amorphous C70Si30 at 2.770 g/cm³ by r2SCAN+rVV10 (remark: a learned potential made the glass) => Young's modulus of elasticity 269 GPa, mean nearest-neighbour bond distance 1.761 Å, E$_{form}$ 0.506 eV/atom, pressure P 0.54 GPa
a-Hf–Al–O (24.3 at.% Hf, 10.9 at.% Al and 64.9 at.% O) by r2SCAN+rVV10 (remark: a learned potential made the glass) => ρ 8.019 g/cm³, Young's modulus of elasticity 155 GPa, average number of nearest neighbors per cation 5.90, mean nearest-neighbour bond distance 2.039 Å, E$_{form}$ -3.59 eV/atom
a-GeSbSe (atomic ratio Ge:Sb:Se = 15:35:50) by r2SCAN with HSE06's shift (remark: a learned potential made the glass; this method failed a lab check: Tauc gap, between like materials) => calculated band gap energy by the Tauc method 0.884 eV
a-GeAsS (atomic ratio Ge:As:S = 35:30:35) by r2SCAN+rVV10 (remark: a learned potential made the glass) => ρ 3.991 g/cm³, Young's modulus of elasticity 33.3 GPa, average CN 2.99, mean nearest-neighbour bond distance 2.380 Å, E$_{form}$ -0.0813 eV/atom
amorphous Sr53Si35Sc12 oxide by r2SCAN meta-GGA (remark: a learned potential made the glass) => E$_{form}$ -3.227 eV/atom
amorphous Sn76Zn24 oxide by r2SCAN meta-GGA (remark: a learned potential made the glass) => static k value 14.9
a-Hf–Al–Ti–O (19.9 at.% Hf, 9.4 at.% Al, 5.6 at.% Ti and 65.1 at.% O) by r2SCAN meta-GGA (remark: a learned potential made the glass) => static k value 17.9
amorphous Ta82Al18 oxide by r2SCAN meta-GGA (remark: a learned potential made the glass) => static k value 16.4
amorphous Sb11Si8Te70Se11 by r2SCAN+rVV10 (remark: a learned potential made the glass) => ρ 5.355 g/cm³, Young's modulus of elasticity 19.0 GPa, average CN 2.45, mean nearest-neighbour bond distance 2.731 Å, E$_{form}$ 0.00886 eV/atom
a-Si–B–O–N (22.8 at.% Si, 15.8 at.% B, 45.4 at.% O and 16 at.% N) by r2SCAN with HSE06's shift (remark: a learned potential made the glass) => calculated band gap energy by the Tauc method 5.55 eV, n at 633 nm 1.598
amorphous Al56B37Si7 oxynitride with 48% N by r2SCAN with HSE06's shift (remark: a learned potential made the glass) => calculated band gap energy by the Tauc method 4.87 eV, n at 633 nm 1.808
amorphous Si73Al17Ge10 oxide by r2SCAN with HSE06's shift (remark: a learned potential made the glass) => calculated band gap energy by the Tauc method 5.95 eV, n at 633 nm 1.497